{"formula": "OH-terminated amorphous SiO2 (4.1 OH nm⁻²)", "case": "band of the antisymmetric C-H stretch of CH3 bonded to N (the 3rd highest in wavenumber of 3 such; 2 modes per cell) at the reacting site after the step O-H* + O-Hf(C5H5)(NMe2)2* → (O)2Hf(C5H5)(NMe2)* + HNMe2 (earlier: HfCp(NMe2)3 binds at O-H and loses NMe2 as HNMe2), 1.5 nm² surface cell", "xc": "PBEsol", "remark": "not checked against measurements; one small patch, and a learned potential made the glass; the product may have lower forms", "out-of-plane IR intensity per cell [km/mol]": 19}
{"formula": "clean Si(111)-2×2 with adatoms", "case": "band of the Si-H stretch of SiH bonded to four Si (one mode per cell) at the reacting site after the step SiH4(g) → SiH3* + H* (at an adatom and the nearest rest atom (bare Si and bare Si)), 1.5 nm² cell", "xc": "r2SCAN+rVV10", "remark": "not checked against measurements; this method's intensities are noisy on Si and Ge, and weak ones by twofold or more; the product may have lower forms", "out-of-plane IR intensity per cell [km/mol]": 52}